formula, symmetry, case, method, remark, result
ZnCaBaTe3, "Cmcm, #63", "[001], [100] shear strain component = +4.5%", DFT (r2SCAN), -, mean nearest-neighbor separation 2.887 angstrom; shortest Zn nearest-neighbour distance 2.638 angstrom; longest Zn bond length in the first coordination shell 2.773 angstrom
Pt3Cu2Ge, Cmmm, on the lattice of Ni3Cu2Ge, DFT (PBEsol), -, mean nearest-neighbor separation 2.449 angstrom; mean distance between the platinum site and the 12 closest atoms 2.508 angstrom
Y2O2S, C2/c, on the lattice of Bi2O2S, DFT (PBEsol), -, mean nearest-neighbor separation 2.396 angstrom; mean distance between the yttrium site and the 3 closest atoms 2.285 angstrom
Zn2Cd4SeS3Te2, "C2, #5", "under biaxial strain of -4.5% in the (001) plane, other dimensions fixed", hybrid DFT (HSE06), -, mean nearest-neighbor separation 2.456 angstrom; shortest Se nearest-neighbour distance 2.437 angstrom; longest Se bond length in the first coordination shell 2.578 angstrom
Zr2Ta2GeSi, "P4mm, #99", at the lattice parameters of Ta2V2GeSi, DFT (r2SCAN), -, mean nearest-neighbor separation 2.479 angstrom; mean distance between the zirconium site and the 8 closest atoms 2.591 angstrom
Zn2CdSeTe2, "P2, #3", "under uniaxial strain of +2.4% in the [010] direction, other dimensions fixed", hybrid DFT (HSE06), -, mean nearest-neighbor separation 2.658 angstrom; shortest Te nearest-neighbour distance 2.686 angstrom; longest Te bond length in the first coordination shell 2.872 angstrom
ZrSiC2, P3m1, "+2.4% biaxial strain in the (0001) plane, other dimensions held", DFT (r2SCAN), -, mean nearest-neighbor separation 1.979 angstrom; shortest Si nearest-neighbour distance 1.864 angstrom; longest Si bond length in the first coordination shell 2.064 angstrom
Cd3PbSe2S2, "C2, #5", "[001], [010] shear strain component = +4.5%", DFT (PBEsol), -, mean nearest-neighbor separation 2.585 angstrom; shortest Cd nearest-neighbour distance 2.504 angstrom; longest Cd bond length in the first coordination shell 2.692 angstrom
ZnSn2N, "P63/mmc, #194", at the lattice parameters of Ti2ZnN, DFT (r2SCAN), -, mean nearest-neighbor separation 2.325 angstrom; mean distance between the tin site and the 3 closest atoms 2.240 angstrom
La2InCu, Fm-3m, on the lattice of La2AgCu, DFT (r2SCAN), -, mean nearest-neighbor separation 3.238 angstrom; mean distance between the indium site and the 8 closest atoms 3.238 angstrom
Zr2S, P-3m1, -, DFT (r2SCAN), doubtful: two programs disagree under PBEsol, mean nearest-neighbor separation 2.587 angstrom; unit cell dimension c 5.661 angstrom; mean distance between the zirconium site and the 3 closest atoms 2.587 angstrom
PtIrNiMn, "Pmmm, #47", at the lattice parameters of VNiIrPt, DFT (r2SCAN), -, mean nearest-neighbor separation 2.607 angstrom; mean distance between the manganese site and the 12 closest atoms 2.658 angstrom
PtNb2Ta2, "Cm, #8", "under uniaxial strain of +3.6% in the [010] direction, other dimensions fixed", DFT (r2SCAN), -, mean nearest-neighbor separation 2.846 angstrom; shortest Pt nearest-neighbour distance 2.867 angstrom; longest Pt bond length in the first coordination shell 3.523 angstrom
HgCdBeSe3, "P3m1, #156", at the lattice parameters of BeCdHgS3, DFT (PBEsol), -, mean nearest-neighbor separation 2.315 angstrom; first-shell ⟨d⟩ at the Se site 2.376 angstrom
RbO2Cl, "Cmcm, #63", at the lattice parameters of CsO2Cl, DFT (r2SCAN), -, mean nearest-neighbor separation 1.966 angstrom; mean distance between the rubidium site and the 8 closest atoms 3.212 angstrom
Mo2Ti2C3, "C2/m, #12", "under biaxial strain of +2.25% in the (001) plane, other dimensions fixed", DFT (r2SCAN), -, mean nearest-neighbor separation 2.108 angstrom; shortest Mo nearest-neighbour distance 2.108 angstrom; longest Mo bond length in the first coordination shell 2.170 angstrom